a 4-atom Sb cluster on bare θ-TaN(0001), ending in Ta, lowest form found, unreacted with the surface
functional: GGA-PBEsol
remark: the same calculation in r2SCAN+rVV10 missed its lab check; a much lower form may have been missed; a larger cell may hold a lower, longer shape; the heaped form may be barely stable, or a saddle
average adatom–adatom binding energy per atom of the cluster, isolated-adatom reference (positive = attractive): -0.11 eV
E_detach (one atom to an isolated adatom): -0.09 eV
Eb/n relative to isolated gas-phase atoms (positive = bound): 5.19 eV
energy to split into supported clusters of 2 and 2 atoms: 0.32 eV

InAl3P4 in P-43m, W on Al's site, an ordered alloy
functional: r2SCAN with HSE06 band edges
remark: a further charge may be stable
highest stable charge state: 2 e
lowest stable charge state: -1 e

monoclinic BiSbTe3 in P2/m, point defect Si_Te, ordered alloy, Wyckoff 2n, coordinated by 1 Sb and 2 Bi at an average distance of 3.04 Å
functional: DD-RSH-CAM
r_min(Si–Te), charge state q = 0: 2.68 Å
distance of the Si atom from the lattice site, charge 0: 0.27 Å
r_min(Si–Sb), charge state q = -2: 2.70 Å
distance of the Si atom from the lattice site, charge -2: 0.19 Å

C2H4NO2⁻ binding to [Pb(C2H4NO2)(H2O)3]⁺ in water to give [Pb(C2H4NO2)2] with release of 3 H2O, ligand, in any protonation state: glycinate
functional: ωB97M-V/SMD//B3LYP-D4 with 12 explicit outer waters plus a DLPNO-CCSD(T) correction found without them
remark: the same calculation in ωB97M-V/SMD missed its lab check; the method's mean absolute error on like measurements is 2.3 log units
log₁₀ K_bind (25 °C): 3.8

reaction Ru(cymene)(chd)(g) + 23/2 O3(g) → Ru(s) + 16 CO2(g) + 17/2 H2(g) + 5/2 H2O(g), chd: 1,3-cyclohexadiene, cymene: p-cymene
functional: r2SCAN+rVV10//rev-vdW-DF2
remark: this method missed its lab check, putting depositions too far uphill
electronic energy change of the reaction, ΔE: -87.13 eV
ΔG_rxn (200 °C, each gas at 1 bar): -97.21 eV
ΔG_rxn (300 °C, each gas at 1 bar): -99.09 eV
ΔG_rxn (400 °C, each gas at 1 bar): -100.97 eV

bare Mo(110) slab, O atom (bonded to C and Si) of intact adsorbed SiPh(OMe)3, adsorbate coverage of 0.65 per nm²
functional: RPBE ΔSCF on r2SCAN+rVV10 geometries
remark: its lab check passed, but had no case like this; the hole is probably overscreened in this small cell; a charge-transfer final state, so the main line may lie higher
O 1s binding energy (referenced to the Fermi level, calibrated to one measured line): 533.11 eV

diamond cubic Si in Fd-3m, Pt on Si's site next to interstitial F, net spin 1 μB at charge 0 and 0 μB at charge -1, in a metastable form at charge 0
functional: HSE06 hybrid DFT
configuration coordinate displacement ΔQ for the 0/-1 transition: 2.08 amu^½ Å
ΔR_max between charge states 0 and -1: 0.13 Å

gaseous SF4Br, name: bromotetrafluorosulfur
functional: binary-encounter-Bethe (BEB) theory on Hartree-Fock orbitals with an ωB97M-V threshold
remark: this method missed its lab check; a species has a lower, rearranged form
maximum total ionisation cross section by electron impact: 9.36 Å²